Mg5Se4S in Immm, Br on Se's site, site 4j at 0.5 0 0.3, in the growth that favours it most | r2SCAN with HSE06 band edges | formation energy (E_F = E_g/2): -0.52 eV